PBEsol run on NbMo2Si6 (C222) finished: E_form = -0.6 eV per atom
optB88-vdW run on cadmium cobalt phosphide CdCo2P2 (I4/mmm), biaxial ε_∥ = +0.75%, (100) plane finished: cell volume per atom = 14 Å3/atom
PBEsol run on SnWO5 (Amm2) finished: E_form = -1.8 eV per atom
HSE06 run on Li4Sr3SnPbN6 (Cm) finished: calculated bandgap = 2.1 eV